First-principles data

monoclinic zirconium(IV) oxide (space group P21/c), N–vacancy complex (N_O–V_O), charge 0, spin 1/2, on the O site with 4 Zr at a mean 2.21 Å and the O site with 3 Zr at a mean 2.09 Å, about C1 symmetry, nucleus: Zr with 6 O at 2.04 to 2.27 Å, with the most spin
functional: r2SCAN on HSE06 geometries
remark: hardly checked against measurements for such a metal; much of the isotropic part may be the PAW potential's error; the isotropic part is numerically unsure by about 3 MHz; the orbital term is left out, and may be large; the isotropic part lacks core polarization; in a test radical the isotropic part was over 25% off the all-electron value
isotropic ⁹¹Zr hyperfine coupling a: -82.1 MHz